Calculated properties

According to MACE-MPA-0 (machine-learned potential), Hg4SeSTe2 in C2 has a Hg2SeTe–Hg2STe mixing energy (I-42d endmembers as reference) of -0.631 meV/atom.